Calculations on CdSiP2 (space group Pca21, #29) with HSEsol yield a calculated energy band gap of 2.14 eV. Experiment gives CdSiP2 (chalcopyrite, I-42d) a band gap of 2.2 eV (298 K).

Calculations on Ti3Mg2Lu2CaO12 (space group I41/acd, #142) with HSE06 yield a calculated energy band gap of 5.13 eV.

With r²SCAN, we obtain for VNb2AlLi2O10 (space group I4/m, #87) a total magnetic moment per atom of 0.00 Bohr magnetons per atom.

With HSE06, we obtain for AsOCl (space group P212121, #19) a calculated Eg^dir of 3.79 eV.